{"compound": "LiV3O8", "space_group": "P21/m", "method": "SCAN", "enthalpy of formation [eV atom⁻¹]": -2.54}
{"compound": "CuInTe2", "space_group": "No. 122", "method": "r²SCAN", "length of lattice vector a [Å]": 6.238, "lattice constant c [Å]": 12.449, "measured": "a = 6.17 Å (298 K)"}